With r2SCAN molecular dynamics, we obtain for the recoil ejection of GeH from the surface of Ge(100)-(2×1) with 0.5 ML SH and 0.5 ML H, one of each on every dimer, SH on the same side of every dimer in the row (recoil: 7.901 eV to whole GeH, direction: outward normal, Ge-Ge bonds to surface: 3, depth of group's Ge below highest atom: 2.34 Å, cell: 1.28 nm², temperature: 0 K, one trajectory) an attractive force drawing GeH back to the surface after 126.38 fs of 0.70 eV/Å, an attractive force drawing GeH back to the surface after 156.99 fs of 0.42 eV/Å, an attractive force drawing GeH back to the surface after 190.96 fs of 0.34 eV/Å and an attractive force drawing GeH back to the surface after 228.43 fs of 0.24 eV/Å.